First-principles data

a-SiO2 at a surface coverage of 4.1 OH/nm², reaction (O)2Si(OEt)2* + H2O → (O)2Si(OH)(OEt)* + EtOH (co-reactant's ligand exchange; following O-H* + Si(OEt)4 → O-Si(OEt)3* + EtOH and then O-H* + O-Si(OEt)3* → (O)2Si(OEt)2* + EtOH; the grafted Si is bonded to two O of the surface), 1.45 nm² cell by HSE06-D3(BJ)//r2SCAN+rVV10 with a CCSD(T) cluster correction (remark: not checked against measurements; one patch of a glass that a learned potential made) => reactant adsorption energy (negative if bound) -0.46 eV, reaction energy from separated reactants to separated products 0.30 eV, pre-desorption reaction energy E_rxn (vs. separated reactants) -0.38 eV, energy change on desorption of the product molecule (adsorbed → gas) 0.68 eV